Formula, Space group, Case, expt., Functional, Electron band mass [m0]
cotunnite hafnium(IV) oxide, Pnma, (001)-plane biaxial strain: -3%, -, GLLB-SC, 0.86
R-diniobium pentoxide, -, -1.2% uniaxial strain parallel to [001], unstrained Nb2O5 (phase not stated): electron mass = 3 m_e (density-of-states), DFT (PBEsol), 0.54